## a single Cu adatom at a B step (with a triangular microfacet), with Bi in every second site of its edge, of Cu(111)
GGA-PBEsol results
remark: the adatom is metastable, as it's lower once it enters or rearranges the surface; the adatom is partly embedded, or the surface buckles under it; the added element's arrangement is assumed
energy change on moving from the terrace to the foot of the step: -0.494 eV

## single Rh adatom at an Ni-substituted A-type step of Rh(111), with every second edge atom replaced by Ni
RPBE results
remark: the slab's magnetism may be an artefact; the added element's arrangement is assumed
energy change on moving from the terrace to the foot of the step: -0.954 eV